Calculated properties

- ZrPdZnAl (F-43m, cubic): r2SCAN meta-GGA optical absorption per unit volume of a small spherical particle in water between 400 and 700 nm 15 μm²/μm³, optical absorption per unit volume of a small spherical particle in water between 700 and 1350 nm 5.1 μm²/μm³
- Ti4Mo3Cu (Pmmm, orthorhombic): r2SCAN meta-GGA optical absorption per unit volume of a small spherical particle in water between 400 and 700 nm 12 μm²/μm³, optical absorption per unit volume of a small spherical particle in water between 700 and 1350 nm 4.2 μm²/μm³
- HfTiAs (P4/nmm): r2SCAN meta-GGA optical absorption per unit volume of a small spherical particle in water between 400 and 700 nm 14 μm²/μm³, optical absorption per unit volume of a small spherical particle in water between 700 and 1350 nm 5.5 μm²/μm³
- HoZn2 (Imma): r2SCAN meta-GGA optical absorption per unit volume of a small spherical particle in water between 400 and 700 nm 25 μm²/μm³, optical absorption per unit volume of a small spherical particle in water between 700 and 1350 nm 5.6 μm²/μm³